Computed values

Formula	Space group	System	Theory	Typical nearest-neighbour Sc–Sc separation [Å]	Typical distance d(Sc–Al) to the closest Al atom [Å]	Typical nearest-neighbour Al–Al separation [Å]
Al2Sc	Fd-3m	randomly distributed Al vacancies, 5.9 per 100 lattice sites, or 9% of the Al sites	DFT-PBEsol	3.18	3.03	2.63